Compound, Space group, Method, Average nearest-neighbor distance at the 6-coordinate Sc site [angstrom]
Sc2BiSbSe4Te2, "Cm, No. 8", r2SCAN+D3(BJ), 2.749
Mg2ScAl3O8, "Cm, No. 8", r2SCAN meta-GGA, 2.079
wolframite-type scandium niobate, "P2/c, No. 13", r2SCAN meta-GGA, 2.120
Sc4Ge2Br3Cl, Cm, r2SCAN+D3(BJ), 2.716
K3ScBr6, C2/m, r2SCAN meta-GGA, 2.658
Sc6As2PSb3, C2/m, DFT (PBEsol), 2.792
ScIn2SbTe6, Pm, r2SCAN+rVV10, 2.941
Sc2Si2O7 (scandium disilicate), "P2_1/c, No. 14", r2SCAN meta-GGA, 2.128